First-principles data

With harmonic transition-state theory on rev-vdW-DF2, we obtain for bond scission in SiI3N(C(CH3)(NCH(CH3)2))(CH(CH3)2)* giving iPr-amd* + SiI3* on CoSi(100) with mixed Co/Si termination (iPr-amd: N,N'-diisopropylacetamidinate) (remark: this method missed its lab check on barriers; only an estimate, as no saddle converged) a log10 of the backward rate constant in site⁻¹ s⁻¹ at 300 °C and unit coverages of -16.0 and a log10 of the reaction probability per incident gas molecule at 300 °C of -0.1. With ωB97M-V//ωB97X-D3(BJ), we obtain for gaseous PHF (name: fluorohydridophosphorus) (remark: not checked against measurements) a vertical ionization energy of 9.35 eV, an AIE of 9.23 eV, a vertical EA of 0.91 eV, an adiabatic EA of 1.04 eV and an E(neutral) − E(anion) at the anion's equilibrium geometry of 1.15 eV. Calculations on a tin-on-germanium substitution (SnGe) in alpha-quartz germanium(IV) oxide [P3121, no. 152] (in the growth that favours it most, with chemical potentials relative to the elements of -0.33 eV for Sn and 0 eV for Ge) with r2SCAN with HSE06 band edges + a polaron self-interaction correction (remark: not checked against measurements) yield an E_form at the VBM (q = +1) of 0.28 eV. Calculations on the gas-phase silylation Al(CH3)2Cl + Si2H6 → Al(SiH3)(CH3)Cl + SiH3CH3 with transition-state theory with Eckart tunneling on CCSD(T)//ωB97X-D3(BJ) (remark: not checked against measurements) yield a log₁₀ of the rate coefficient in cm³ molecule⁻¹ s⁻¹ at 100 °C in the high-pressure limit of -36.6, a log₁₀ of the rate coefficient in cm³ molecule⁻¹ s⁻¹ at 200 °C in the high-pressure limit of -32.1, a log₁₀ of the rate coefficient in cm³ molecule⁻¹ s⁻¹ at 300 °C in the high-pressure limit of -29.1 and a log₁₀ of the rate coefficient in cm³ molecule⁻¹ s⁻¹ at 400 °C in the high-pressure limit of -27.0. With HSE06, we obtain for interstitial O next to interstitial O in cubic Y2O3 [Ia-3] (in its lowest form at each charge) (remark: the pair may not be bound; the supercell may bias an open shell's anisotropy; not checked against measurements) a CTL (+2/+1) referenced to the valence band edge, cell volume changed hydrostatically by -1.5% of 0.382 eV, a CTL (+2/+1) referenced to the valence band edge, cell volume changed hydrostatically by +1.5% of 0.442 eV, a thermodynamic transition level +2/+1 above the valence band edge for -2% biaxial strain on (001), in the most stable defect orientation of 0.338 eV, a thermodynamic transition level +2/+1 above the valence band edge for +2% biaxial strain on (001), in the most stable defect orientation of 0.386 eV, a CTL (+2/+1) from the valence band edge at -1% strain, [110] uniaxial loading, most favourable orientation of 0.394 eV and a CTL (+2/+1) from the valence band edge at +1% strain, [110] uniaxial loading, most favourable orientation of 0.407 eV. With DD-r2SCAN, we obtain for an iron-on-gallium substitution (FeGa) in indium gallium zinc oxide [P2/m, no. 10] (with its cations ordered, in its lowest form at each charge) (remark: the supercell may bias an open shell's anisotropy; not checked against measurements) a dE_f/dε_∥ ((001) biaxial strain, tension positive, charge state +1, EF = E_VBM) of -6 meV/% and a strain derivative of the defect formation energy under uniaxial tension along [100], charge state +1, Fermi level at the VBM of -17 meV/%. Calculations on the surface reaction CH2CO(ads) + O(ads) → CHCO(ads) + OH(ads) on W(110) with rev-vdW-DF2 (remark: this method missed its lab check) yield an activation energy Ea (reference: reactants adsorbed separately) of 1.55 eV. With rev-vdW-DF2//r2SCAN+rVV10, we obtain for the reaction [C4H10O3P]* + Mo(cht)(CO)3 → [C4H10O3P]Mo(cht)(CO)2* + CO (Mo(cht)(CO)3 = tricarbonyl(cycloheptatriene)molybdenum) at a full inhibitor layer of butylphosphonic acid (bound by BuPO3H2 + OH* → PC4H10O3* + H2O; 3.4 per nm²), less one molecule per cell, on amorphous SiO2 with 4.1 OH/nm² (1.45 nm² cell) (remark: not checked against measurements; one patch of a glass that a learned potential made; the separated products may be too high; the slab has a lower form) a reaction energy from the separated reactants to the separated products of 0.58 eV.